Calculated properties

Crystal  System  Theory  Remark  Result
the reaction CF3CHO* → CF3CO* + H* on Ir(111) precovered with 3.9 N per nm²  1.03 nm² cell  optB88-vdW//rev-vdW-DF2  the same calculation in rev-vdW-DF2 missed its lab check on clean surfaces' barriers  transition-state energy relative to the adsorbed reactant 0.22 eV; reverse activation energy relative to the separately adsorbed products 0.68 eV
scission of surface-bound CHCHCHCHCHCO into surface-bound CHCHCHCHCH and CO on Rh(100)  -  optB88-vdW//rev-vdW-DF2  the same calculation in rev-vdW-DF2 missed its lab check  transition-state energy relative to the adsorbed reactant 0.64 eV
*N₂O → *NO + *N on C₂H₅*-precovered Ru(0001), 4.9 C₂H₅* nm⁻²  1.02 nm² surface supercell  rev-vdW-DF2  this method missed its lab check on clean surfaces' barriers; the layer has a lower arrangement that the search missed; the layer rearranges into a higher form than its reference, and a lower one may exist; the search may have missed a lower arrangement of the layer  transition-state energy relative to the adsorbed reactant 0.12 eV; reverse activation energy relative to the separately adsorbed products 2.30 eV; change in transition-state energy from the clean surface, with both energies relative to the gas 0.04 eV
*MoO₂Br₂ → *MoOBr₂ + *O on CO*-precovered Mo(110), 10.7 CO* nm⁻²  1.12 nm² surface supercell  rev-vdW-DF2  this method missed its lab check on clean surfaces' barriers; it may split as it lands; the saddle has no imaginary mode on a rigid slab; further bonds break past the saddle  transition-state energy relative to the adsorbed reactant 0.43 eV
Al(acac)* → Al* + acac* on a RuAl(110) slab with an Al/Ru-terminated surface  acac: acetylacetonate  r2SCAN+rVV10//rev-vdW-DF2  the same calculation in rev-vdW-DF2 missed its lab check; a much lower path may exist; DFT didn't follow the whole path; the slab's lower magnetic state isn't used  transition-state energy relative to the adsorbed reactant 1.29 eV